DFT results

crystal  space group  system  method  remark  result
CdTe (F-43m) at a substitutional Sb doping level of 9.0×10²⁰ cm⁻³ (Te-site dopant fraction x = 6.25%)  -  periodic impurity array (q = 0), undoped r2SCAN+rVV10 latt. params., w/o SOC  HSE06 on r2SCAN geometries  not checked against measurements  Fermi level position below the VBM in a rigid-band model of the undoped host with the same number of holes 0.206 eV; density of states at the Fermi energy for a rigid-band model of the pristine host with equal hole density 6.9e+21 per eV per cm³
monoclinic HfO₂  -  Lu_{Hf}–Ti_{Hf}, charge 0, spin 1/2, about C1 symmetry, nucleus: Lu with 7 O at 2.14 to 2.33 Å, part of the defect, 3.91 Å from the atom with the most spin  PBEsol on HSE06 geometries  the isotropic part lacks core polarization  isotropic hyperfine constant a_iso of lutetium-175 -3.21 MHz; anisotropic ¹⁷⁵Lu hyperfine constant b (A∥ = a + 2b) -0.01 MHz
isolated Mn adatom on Pt(111) under 1.5% biaxial compressive strain  -  -  r2SCAN+rVV10  not checked against measurements  hopping diffusion barrier E_hop along the lowest-barrier direction 0.151 eV
ZrSiO4  I41/amd  Pd migration by the interstitial mechanism, path: the lowest for long-range travel along one line, charge 0  r²SCAN  a rival form or path lies close; it may have changed its form; not checked against measurements  Em at +2% biaxial (001) in-plane strain 0.060 eV
cyclo[C(CH₃)(NCH₃)N(CH₃)Si]* ring-opening to SiN(C(CH₃)(NCH₃))(CH₃)* over Ni(111)  -  -  harmonic transition-state theory on optB88-vdW//rev-vdW-DF2  the same calculation in rev-vdW-DF2 missed its lab check on barriers; the saddle has no imaginary mode on a rigid slab  log10 of the reverse rate coefficient in s⁻¹ at 300 °C 6.7
Rh(C₂H₄)₂(O2C5H7) adsorbed on Si-precovered Rh(111) at 10.2 Si nm⁻²  -  1.57 nm² cell, acac: acetylacetonate  optB88-vdW//rev-vdW-DF2  the same calculation in rev-vdW-DF2 missed its lab check on clean surfaces; the surface itself rearranges; a bond is so stretched that an adsorbate may be little more than its pieces; an adsorbed state may be short-lived  Ead (negative = bound) -3.79 eV
(101) surface of α-cristobalite SiO₂ with 4.9 Q³ silanols/nm²  -  gain peak (mostly the bend of OH bonded to Hf and Si) in the infrared difference spectrum (after less before, reacting groups only, field normal to the surface, 20 cm-1 line width) of the step O-HfCl3* + MeOH → O-HfCl2(OMe)* + HCl (earlier: HfCl4 binds at O-H and loses Cl as HCl), slab model with a cell area of 1.6 nm²  r2SCAN+rVV10  not checked against measurements; the product may have lower forms  ΔIIR gained per cell (equal-height single line) 250 km/mol
near-interface oxygen vacancy in a-ZrO₂/a-Al₂O₃  -  4.1 Å deep in the a-Al₂O₃ layer measured from interface 1, bonded to 3 Al  TASK  one site in one model; shallow levels aren't counted; a nearby site is lower; a lower state of another sort isn't counted; includes a wider rearrangement of the stack; a lower structure may be missing  thermodynamically stable charge state with EF at the valence band maximum of amorphous ZrO₂ 2 e; equilibrium charge state at EF = EC in a-ZrO₂ 0.00 e
polar orthorhombic HfO₂ (space group Pca2_1) with 3.12% of the cations replaced by Mg and 3.12% by W  -  0 GPa, Hf₃₀MgWO₆₄ quasirandom supercell, single configuration  r²SCAN  not checked against measurements  Hill-averaged bulk modulus 205 GPa; isotropic aggregate shear modulus, (GV + GR)/2 112 GPa
Cd-Te bond oxidation in an aqueous medium with Br₂ as the oxidizing agent (CdTe represented by a Cd(OH)(H₂O)₂-TeH cluster)  -  with 3 extra water molecules treated explicitly, 1 mol L⁻¹ etchant, oxidation via a multistep mechanism  ωB97M-V/SMD//B3LYP-D4  this method missed its lab check; no saddle was found, so a constrained structure stands in for it; in ωB97M-V/SMD it lies below a neighboring minimum, so is no barrier from that side; a structure keeps a stray imaginary mode; includes the metal's uptake of water; the metal may hold too few waters  ΔG‡ of TS2 (Br–Br scission, 25 °C) measured from the separated reactants -87.2 kJ mol⁻¹
rhombohedral LaAlO₃  R3̄c, #167  N_{O}–Va_{La}, ground-state configuration in each charge state  HSE  rough, as the host's stress is far from linear; not checked against measurements  relaxation volume at charge +2, Fermi level at the top of the valence band 6.9 Å^3; relaxation volume ΔV_rel of the +2 charge state, Fermi energy at the conduction band edge 4.0 Å^3; ∂E^f/∂ε_biax, (001) plane, tensile ε > 0, q = +2, EF = VBM -144 meV/%; dE_f/dε for uniaxial stress ∥ [100] (ε > 0 in tension, q = +2, EF = E_VBM, min. over orientations) -127 meV/%; maximum strain derivative of the defect formation energy over orientations, uniaxial tension along [100], charge state +2, Fermi level at the VBM 28 meV/%
reaction Ru(C6H6)(chd)* → Ru(chd)* + C6H6* on Al-terminated RuAl(100) precovered with 6.2 CH3 per nm²  -  1.61 nm² cell, chd: 1,3-cyclohexadiene  r2SCAN+rVV10//rev-vdW-DF2  the same calculation in rev-vdW-DF2 missed its lab check on clean surfaces' barriers; the clean surface's value is doubtful  change in apparent activation energy relative to the clean surface, both measured from the gas phase -0.33 eV
one vanadium atom on free-standing monolayer 1H-MoSe₂ with a vacancy of one molybdenum and three of its selenium neighbours (cut from the upper face)  -  adsorption site on approach from below  r2SCAN+rVV10  -  Bader charge of V 1.08 e; site-projected moment of V (Hirshfeld scheme) 1.03 μB; total magnetisation 1 μB; shortest V–Se distance d_min 2.43 Å; shortest V–Mo distance d_min 2.65 Å
short-circuited HfN(110)/Hf₀.₅Zr₀.₅O₂(001)/HfN(110) capacitor with a ferroelectric Pca2_1 film  -  8 cation monolayers, chemically ordered, rocksalt HfN epitaxially strained to the ferroelectric, atomically sharp interfaces, monodomain, P referenced to the Fm-3m fluorite phase  TASK on r2SCAN+rVV10 geometries  not checked against measurements; the electrode is strained by up to 5.1%  electric field in the film perpendicular to the interfaces (positive in the polarisation direction) -3.5 MV/cm
BP  F-43m  in shear on (111) along [1-10], other stresses relaxed  r²SCAN  -  E_strain at shear strain γ = 21% 231.8 meV per atom; E_strain at shear strain γ = 24.5% 303.3 meV per atom; E_strain at shear strain γ = 28% 379.4 meV per atom; E_strain at shear strain γ = 31.5% 456.5 meV per atom; E_strain at shear strain γ = 35% 534.7 meV per atom; E_strain at shear strain γ = 38.5% 603.9 meV per atom
amorphous mixed oxide of indium, gallium and zinc in the atomic proportions 3:2:1  -  O atom (bonded to 2 In and 1 Ga; 3.64 Å from the defect) at interstitial H (charge -1; as H on metal; nearest metals Zn at 1.6 Å, In at 1.9 Å, In at 2.8 Å, Ga at 3.1 Å and In at 3.4 Å)  r²SCAN  not checked against measurements; a learned potential made the glass; usually not the lowest form at this charge; includes a lasting rearrangement of the glass; without the cell's charged background, about 0.2 eV higher per unit of positive charge; with the core hole its sign may differ  initial-state contribution to the O 1s binding energy shift from the average over O atoms in the defect-free film 0.01 eV; initial-state O 1s core-level shift (CLS) from the same atom's binding energy in the pristine structure -0.04 eV
CH₂ on the Si-terminated (112) surface of tetragonal WSi₂ bearing 4.8 CH₃ species per nm²  -  periodic surface cell of 1.24 square nanometres  rev-vdW-DF2  -  nearest-neighbour C_ads–Si_surf distance 1.88 Å; nearest-neighbour C_ads–W_surf distance 2.45 Å; nearest-neighbour H_ads–W_surf distance 1.97 Å; largest C-H bond length inside the adsorbate 1.20 Å
TiAlN₂  I4₁/amd, #141  V_Ti–Ar complex, Ar next to 6 N, 7 Ti and 5 Al, with one Al shifted from its own site onto an Ti site  r²SCAN  -  closest Ar-N contact 2.33 Å; closest Ar-Ti contact 2.68 Å; closest Ar-Al contact 2.88 Å; distance from Ar to the nearest ideal Al lattice site (vacant) 0.12 Å
clean Ru(0001)  -  surface Ru atom (bonded to 9 Ru, and to C and Hf of the adsorbate; 0.1 Å above the adsorbate-free surface's top heavy atom; one of 2 alike) beside intact adsorbed Hf(MeCp)2Me(OMe), adsorbed at an areal density of 0.63/nm²  r2SCAN ΔSCF on r2SCAN+rVV10 geometries  its lab check passed, but had no case like this; partly dissociated, with a bond stretched by over 18%; at best metastable, as a reacted form is lower  BE(Ru 3d5/2) relative to the Fermi edge with single-line experimental calibration 279.75 eV; EB(Ru 3d5/2) − EB(substrate Ru 3d5/2) -0.25 eV; Ru 3d5/2 BE shift from the substrate line (initial-state part only) -0.30 eV; screening component of the substrate-referenced ruthenium 3d5/2 binding-energy shift 0.05 eV
Ta(NtBu)(NEt2)3 adsorbed on Ge(100)-(2×1), with one OH and one H on each dimer, and every OH on the same side of the row  -  adsorbed as the whole molecule, 0.39 per square nanometre  r2SCAN+rVV10  at best metastable, as a reacted form is lower in r2SCAN+rVV10  minimum H-bond length, surface O-H···N (H···acceptor distance) 1.80 Å; largest change in Ta–N bond distance upon adsorption 0.027 Å; largest change in C–N bond distance upon adsorption 0.012 Å
perovskite BaTiO3 with 6 Sr for Ba and 6 Hf for Ti in 8 formula units  -  one quasi-random cell, stress-free, space group Cc  HSE06 on r2SCAN+rVV10 geometries  not checked against measurements  calculated band-gap energy 4.53 eV
homogeneous gas reaction WBr₅ + SiHCl → W(SiHBrCl)Br₄ (bond insertion)  -  -  PW6B95-D3(BJ)//ωB97X-D3(BJ)  the same calculation in ωB97M-V missed its lab check on transition metals' reaction enthalpies; strong spin-orbit coupling is left out; the bond is only partly broken in the product  molar reaction enthalpy ΔrH at T = 298 K -228.9 kJ mol⁻¹
beta-SiC  -  B_{Si}–Hᵢ, 3C polytype, charge 0, C3v symmetry, local vibrational mode: the highest of 2, mainly a stretch of C-H  r²SCAN  -  fraction of the mode's kinetic energy localized on the defect's H atom 0.94; kinetic energy fraction of the mode localized on a C neighbor at 1.09 Å from the defect H 0.06; angular deviation from ⟨111⟩ of the motion of the hydrogen atom in the defect 0 degrees
alpha-CaF₂  -  Re_{Ca}  r²SCAN  -  nearest-neighbour Re–F distance, charge state +4 1.94 Å; Re dopant offset from the lattice site at q = +4 0.04 Å; nearest-neighbour Re–F distance, charge state +3 2.02 Å; Re dopant offset from the lattice site at q = +3 0.00 Å; nearest-neighbour Re–F distance, charge state +2 2.09 Å; Re dopant offset from the lattice site at q = +2 0.00 Å